r²SCAN gives Co15Fe2Sc2 (R-3m, #166) a free-carrier plasma frequency of 4.16 eV, an rms Fermi velocity ⟨v_F²⟩^(1/2) of 3.53 ×10⁵ m/s, an interconnect figure of merit ρλ of 14.5 ×10⁻¹⁶ Ω m², a minimum unscreened plasma frequency of 4.14 eV, a maximum Drude plasma frequency of 4.21 eV and a figure of merit ρλ along the optimal transport axis of 14.3 ×10⁻¹⁶ Ω m². r²SCAN gives Zn5Pd2Y4 (P2/m, #10) a free-carrier plasma frequency of 3.68 eV, an rms Fermi velocity ⟨v_F²⟩^(1/2) of 4.37 ×10⁵ m/s, an interconnect figure of merit ρλ of 17.2 ×10⁻¹⁶ Ω m², a minimum unscreened plasma frequency of 3.08 eV, a maximum Drude plasma frequency of 4.40 eV and a figure of merit ρλ along the optimal transport axis of 12.8 ×10⁻¹⁶ Ω m². r²SCAN gives Rh2Ni3 (I4/mmm, #139) a free-carrier plasma frequency of 6.77 eV, an rms Fermi velocity ⟨v_F²⟩^(1/2) of 4.85 ×10⁵ m/s, an interconnect figure of merit ρλ of 6.09 ×10⁻¹⁶ Ω m², a minimum unscreened plasma frequency of 5.79 eV, a maximum Drude plasma frequency of 7.21 eV and a figure of merit ρλ along the optimal transport axis of 5.17 ×10⁻¹⁶ Ω m². r²SCAN gives Sc5Ga2As2 (Cmce) a free-carrier plasma frequency of 1.40 eV, an rms Fermi velocity ⟨v_F²⟩^(1/2) of 1.68 ×10⁵ m/s, an interconnect figure of merit ρλ of 47.1 ×10⁻¹⁶ Ω m², a minimum unscreened plasma frequency of 1.21 eV, a maximum Drude plasma frequency of 1.51 eV and a figure of merit ρλ along the optimal transport axis of 39.8 ×10⁻¹⁶ Ω m². r²SCAN gives L21 InAu2Nd a free-carrier plasma frequency of 5.88 eV, an rms Fermi velocity ⟨v_F²⟩^(1/2) of 8.94 ×10⁵ m/s and an interconnect figure of merit ρλ of 13.2 ×10⁻¹⁶ Ω m². r²SCAN predicts that SnAu14Sb (Amm2, #38) has a free-carrier plasma frequency of 6.32 eV, an rms Fermi velocity ⟨v_F²⟩^(1/2) of 9.96 ×10⁵ m/s, an interconnect figure of merit ρλ of 13.0 ×10⁻¹⁶ Ω m², a minimum unscreened plasma frequency of 6.24 eV, a maximum Drude plasma frequency of 6.43 eV and a figure of merit ρλ along the optimal transport axis of 12.4 ×10⁻¹⁶ Ω m². r²SCAN gives Pd5CrSb (P4/mmm, #123) a free-carrier plasma frequency of 3.68 eV, an rms Fermi velocity ⟨v_F²⟩^(1/2) of 4.24 ×10⁵ m/s, an interconnect figure of merit ρλ of 16.4 ×10⁻¹⁶ Ω m², a minimum unscreened plasma frequency of 3.63 eV, a maximum Drude plasma frequency of 3.79 eV and a figure of merit ρλ along the optimal transport axis of 15.3 ×10⁻¹⁶ Ω m². r²SCAN predicts that AgRu2Hf3 (P4/mmm, #123) has a free-carrier plasma frequency of 3.98 eV, an rms Fermi velocity ⟨v_F²⟩^(1/2) of 5.07 ×10⁵ m/s, an interconnect figure of merit ρλ of 16.7 ×10⁻¹⁶ Ω m², a minimum unscreened plasma frequency of 3.09 eV, a maximum Drude plasma frequency of 4.35 eV and a figure of merit ρλ along the optimal transport axis of 14.0 ×10⁻¹⁶ Ω m². r²SCAN gives Ir5Co (C2/m, #12) a free-carrier plasma frequency of 5.65 eV, an rms Fermi velocity ⟨v_F²⟩^(1/2) of 4.28 ×10⁵ m/s, an interconnect figure of merit ρλ of 7.30 ×10⁻¹⁶ Ω m², a minimum unscreened plasma frequency of 4.21 eV, a maximum Drude plasma frequency of 7.33 eV and a figure of merit ρλ along the optimal transport axis of 4.70 ×10⁻¹⁶ Ω m². r²SCAN predicts that SrCaInN (Cmcm) has a free-carrier plasma frequency of 2.57 eV, an rms Fermi velocity ⟨v_F²⟩^(1/2) of 4.65 ×10⁵ m/s, an interconnect figure of merit ρλ of 38.2 ×10⁻¹⁶ Ω m², a minimum unscreened plasma frequency of 0.58 eV, a maximum Drude plasma frequency of 3.35 eV and a figure of merit ρλ along the optimal transport axis of 22.7 ×10⁻¹⁶ Ω m². r2SCAN+rVV10 gives Sr2BiGeSe5 (Cmc21) a free-carrier plasma frequency of 2.18 eV, an rms Fermi velocity ⟨v_F²⟩^(1/2) of 10.5 ×10⁵ m/s, an interconnect figure of merit ρλ of 109 ×10⁻¹⁶ Ω m², a minimum unscreened plasma frequency of 0.17 eV, a maximum Drude plasma frequency of 3.75 eV and a figure of merit ρλ along the optimal transport axis of 36.6 ×10⁻¹⁶ Ω m². r²SCAN gives Pd8Al2Si (C2/m) a free-carrier plasma frequency of 4.14 eV, an rms Fermi velocity ⟨v_F²⟩^(1/2) of 5.59 ×10⁵ m/s, an interconnect figure of merit ρλ of 16.8 ×10⁻¹⁶ Ω m², a minimum unscreened plasma frequency of 3.74 eV, a maximum Drude plasma frequency of 4.52 eV and a figure of merit ρλ along the optimal transport axis of 14.0 ×10⁻¹⁶ Ω m².